Simulation summary

Calculations on CaMgPb2 in Fm-3m with PBEsol yield a density of 7.37 g/cm³ and a states at Fermi level of 0.42 per eV per atom. With r²SCAN, we obtain for tetragonal BiCe₂ON in I4̄m2, tetragonal a density of 8.09 g/cm³, an energy above competing phases of -4 meV/atom, a cohesive energy of 5.75 eV/atom and a states at Fermi level of 0.45 per eV per atom. Calculations on orthorhombic InMgPO₄ in Pna2₁, orthorhombic with r²SCAN yield a density of 3.54 g/cm³, an energy above competing phases of 80 meV/atom and a cohesive energy of 5.03 eV/atom. With PBE, we obtain for tetragonal LiInO₂ (lithium indium oxide) in I4₁/amd, tetragonal a density of 5.61 g/cm³, an energy above competing phases of -28 meV/atom and a cohesive energy of 4.24 eV/atom.